Calculated properties

GLLB-SC gives ScGe2BiTe5 in P3m1 (-3% biaxial strain in the (0001) plane, other dimensions held) an electron band mass of 1.30 m_e. r2SCAN+rVV10 gives As4Se2S3 in C2/c an electron band mass of 0.53 m_e. rVV10 predicts that C₃H₁₂GaN in R3m (under 8 GPa pressure) (remark: doubtful) has an electron band mass of 1.59 m_e. GGA-PBEsol predicts that Ga₂SeS in P2/m (uniaxial strain ∥ [010]: +0.5%) has an electron band mass of 0.35 m_e. HSE06+D3 gives C₄H₂N₄S₄ in C2/c (under 1.5 GPa pressure) (remark: doubtful: two programs disagree under rVV10) an electron band mass of 2.53 m_e. vdW-DF-cx gives barium tin hafnium oxide (BaSnHf₂O₆) in Pmm2 (remark: doubtful) an electron band mass of 0.88 m_e. rev-vdW-DF2 gives WMo2Se6 in P-6m2 (-1.5% biaxial strain in the (0001) plane) an electron band mass of 0.52 m_e. v2-sregTM predicts that ZrYSbO₆ in P3̄1m has an electron band mass of 0.56 m_e. revTPSS predicts that In₄BP₃As₂ in Imm2 (remark: doubtful: the gap is so narrow that the bands may be inverted) has an electron band mass of 0.25 m_e. GGA-PBEsol gives lithium silver chloride (LiAg₂Cl₃) in Cmmm (remark: doubtful: it relaxed to a cell whose proportions differ from the given one's by over 8%) an electron band mass of 0.29 m_e. rev-vdW-DF2 gives AlB₂N₃ in Cm (under 4.5 GPa pressure) an electron band mass of 0.81 m_e. HSE gives arsenopyrite-type IrN₂ (uniaxial strain ∥ [010]: -0.5%) an electron band mass of 1.43 m_e. r²SCAN predicts that CdAg₂GeSSe₃ in Aem2 has an electron band mass of 0.08 m_e. r2SCAN+SOC predicts that cadmium cobalt selenide (CdCoSe₂) in P4̄m2 (remark: not the ground state; doubtful: the gap is so narrow that the bands may be inverted) has an electron band mass of 1.07 m_e. SG4 gives Zn₅Cd₂S₅Se₂ in R3m an electron band mass of 0.13 m_e. GGA-PBEsol gives LuYH₂O₂S₂ in Pm an electron band mass of 1.47 m_e. LDA gives sodium magnesium antimonide (NaMgSb) in P4/nmm an electron band mass of 0.39 m_e. HSE gives AuAgRb₂Cs₂P₂ in C2 (shear strain of +2.4% between the [010] and [100] directions) an electron band mass of 0.46 m_e. M06-SX gives SiSe₂ in P3̄m1 ((0001) biaxial strain, ε = +2.25%) an electron band mass of 0.31 m_e. revTPSS predicts that hafnium oxide (HfO₂) in Pnma has an electron band mass of 0.66 m_e. GGA-PBEsol predicts that SrSiVSbO₈ in P3 has an electron band mass of 0.74 m_e. optB88-vdW gives C₄Cl₆Ge₂O₄Ru in P2₁/c (remark: doubtful) an electron band mass of 3.35 m_e. r2SCAN+D3(BJ) predicts that GeS₂ in P4₂/nmc (under 3 GPa pressure) has an electron band mass of 0.23 m_e. rev-vdW-DF2 gives gold bromide (AuBr₃) in P2₁/c an electron band mass of 0.97 m_e.